First-principles data

formula	symmetry	system	theory	remark	result	experiment
ZrSi$_2$N$_4$	Pm	-3.6% [010] uniaxial strain, lateral dimensions fixed	GFN1-xTB (tight binding)	doubtful	m$_h$* (harmonic average over directions) 1.914 m₀	-
Cd7ZnSe8	P3m1	-	PBEsol	-	m$_h$* (harmonic average over directions) 0.168 m₀	-
SnRbCsBr$_6$	F$\bar{4}$3m	-	PBE	doubtful	m$_h$* (harmonic average over directions) 1.404 m₀	-
Ti$_2$LaLiO$_6$	I$\bar{4}$2m	-	r²SCAN	doubtful	m$_h$* (harmonic average over directions) 2.199 m₀	-
Hf$_2$YLaO$_7$	Imma	-	r²SCAN	doubtful	m$_h$* (harmonic average over directions) 0.783 m₀	-
Ga$_3$InN$_4$	Amm2	-	GLLB-SC	-	m$_h$* (harmonic average over directions) 0.334 m₀	-
ZnSe	R3m	-	PBE+D4	-	m$_h$* (harmonic average over directions) 0.244 m₀	ZnSe (F-43m): hole mass 0.6 m_e (density-of-states)
MgHg2S3	P3m1	-	LDA	-	m$_h$* (harmonic average over directions) 0.143 m₀; Voigt–Reuss–Hill shear modulus 15.29 GPa; E$_{VRH}$ 42.47 GPa; C$_{11}$ 91.58 GPa; C$_{12}$ 55.06 GPa; C$_{13}$ 47.20 GPa	-
CePbGa$_{2}$O$_{6}$	R32, No. 155	-2.25% uniaxial strain along [0001], other dimensions held	PBE	doubtful: the differences between the cells may be largely numerical noise or rounding	m$_h$* (harmonic average over directions) 1.884 m₀	-
CdPTe$_3$	C2/m	-0.75% axial strain in the [100] direction	PBE+D3(BJ)	doubtful	m$_h$* (harmonic average over directions) 0.417 m₀	-
BiSb3Se3Te3	R3m	-1.6% uniaxial strain along [100]	PBE+D3(BJ)	doubtful: the gap is so narrow that the bands may be inverted	m$_h$* (harmonic average over directions) 0.107 m₀	-
KSb$_2$NbO$_6$	P4mm	-	PBE+D3(BJ)	doubtful	m$_h$* (harmonic average over directions) 5.896 m₀	-
Mo$_3$WS$_8$	Imm2	-	r²SCAN+rVV10	-	m$_h$* (harmonic average over directions) 0.731 m₀	-
ordered Ba$_{0.5}$Ca$_{0.5}$TiO$_{3}$	P4/mmm	+1.6% uniaxial strain along [110], other dimensions held	PBE	doubtful	m$_h$* (harmonic average over directions) 1.239 m₀	-
GaInCdSe$_4$	I$\bar{4}$	under biaxial strain of -4.5% in the (110) plane	PBEsol	-	m$_h$* (harmonic average over directions) 0.184 m₀; strain energy E$_s$ 27.80 meV/atom; mean biaxial stress (tension positive) -3.824 GPa	-
K3NaS2O8	P-3m1	at 5 GPa	PBE	doubtful	m$_h$* (harmonic average over directions) 3.809 m₀	-